crystal	space group	system	method	remark	result
SrCuSb2	P4/nmm	-	PET-OMat-S (machine-learned potential)	-	formation energy from the elements -0.50 eV/atom
FeCo5Al4	P4/mmm	at 10 GPa	PBEsol+DMFT	-	maximum long-time d-shell magnetic moment in the paramagnetic phase 2.447 Bohr magnetons; largest instantaneous d-shell magnetic moment 2.694 Bohr magnetons
SnMgNa2S4	I-42m	-	HSE06	-	formation energy from the elements -1.03 eV/atom
SnPt3S3Se5	Pm	+2% biaxial strain in the (001) plane	rev-vdW-DF2	-	near-Fermi-level density of states (DOS, window half-width ≈ 0.4 eV) 0.233 states/eV per atom; E_strained − E_unstrained 7.270 meV per atom; ⟨σ_∥⟩ (tension positive) 2.729 GPa
RbB3S5	P1	on the lattice of KB3S5	HSE06	-	theoretical E_g (direct) 3.617 eV
AlRuSr2O6	Fm-3m	+1% biaxial strain in the (001) plane	HSE06	not the ground state	volume 11.5 Å³/atom
Ag2ZnSiSSe3	Cm	+1.2% biaxial strain in the (001) plane	r²SCAN	-	volume 23.6 Å³/atom
AgScBaTe3	Cmcm	-	r²SCAN	-	Voigt–Reuss–Hill shear modulus 21.26 GPa; E_VRH 54.24 GPa; polycrystalline Poisson's ratio ν (Hill average) 0.276; polycrystalline longitudinal sound velocity 3.380 km/s; transverse acoustic velocity v_T in polycrystalline form 1.881 km/s
MnCsF6	R-3m	on the lattice of CsReF6	r²SCAN	-	net spin moment 0.25 μB per atom
SnRb2H5F	I4mm	-	r²SCAN	-	unit cell dimension a 5.886 Å; cell parameter along the c axis 9.093 Å; theoretical density 3.307 g/cc; ⟨d_NN⟩ 2.121 Å
AuCdGa2	Cmcm	-	r²SCAN	-	formation energy from the elements -0.11 eV/atom
CClN	Pmmn	-	HSE06+D3	-	theoretical E_g (direct) 7.438 eV
Sn4Cu2NbZr	Cmm2	Cmm2 order	HSE06	-	theoretical electronic band gap 0.00 eV
ZnNiY2	P4/mmm	-	SevenNet-l3i5 (machine-learned potential)	-	minimum optical phonon frequency ω_min at the Γ point (imaginary modes negative) 70.59 cm^-1
ZnPb2O3	P-3m1	-	HSE06	-	theoretical E_g (direct) 1.050 eV; hole conductivity effective mass (directional harmonic mean) 0.333 m_0
NiBiNO	P4/nmm	at 12 GPa	r2SCAN-L	-	near-Fermi-level density of states (DOS, window half-width ≈ 0.2 eV) 0.235 states/eV per atom